Simulation summary

diamond-cubic Ge (Fd-3m), C on Ge's site next to N on Ge's site, at the measured lattice, charge -3 by r2SCAN (remark: such values missed their lab check; one k-point can split like atoms by about 0.3 eV) → Ge 2p XPS binding energy shift from the pristine host (initial-state approximation, one atom 2.6 Å away from the defect center) -0.47 eV, Ge 2p XPS binding energy shift from the pristine host (initial-state approximation, one atom 2.7 Å away from the defect center) -0.39 eV, Ge 2p XPS binding energy shift from the pristine host (initial-state approximation, one atom 2.8 Å away from the defect center) -0.47 eV, Ge 2p XPS binding energy shift from the pristine host (initial-state approximation, one atom 3.0 Å away from the defect center) -1.00 eV, initial-state EB(defective) − EB(pristine) for Ge 2p, averaged over 2 atoms 3.3 Å from the defect center -1.08 eV, Ge 2p XPS binding energy shift from the pristine host (initial-state approximation, one atom 3.7 Å away from the defect center) -0.43 eV